Simulation summary

InSSbTe2 (space group R3m), 2D sheet, 1 ML
functional: DFT (LDA)
remark: doubtful
electron affinity (EA): 5.4 eV